r2SCAN+SOC run on B1 W2 [#140], +4.5% strain along the [100] axis, no transverse cell relaxation finished: electronic DOS in a window of about ±0.2 eV centered on the Fermi energy = 0.521 states/eV per atom, E(ε) − E(0) = 39.99 meV per atom, uniaxial stress (+ tensile, − compressive) = 22.04 GPa
HSEsol run on SnZrBr6 [R-3] finished: computed energy gap = 2.38 eV
r²SCAN run on As4 Nb1 Ta1 [#1] finished: lattice parameter a = 3.418 Å, cell parameter along the b axis = 4.986 Å, c = 7.056 Å, theoretical density = 8.752 g/cm^3, mean nearest-neighbour distance = 2.605 Å, mean separation ⟨d⟩ between arsenic and its 6 closest neighbors = 2.732 Å
PBEsol run on Au1 Sn2 Zr1 [#123] finished: frequency of the lowest Γ-point optical mode (negative values denote imaginary frequencies) = 70.34 cm^-1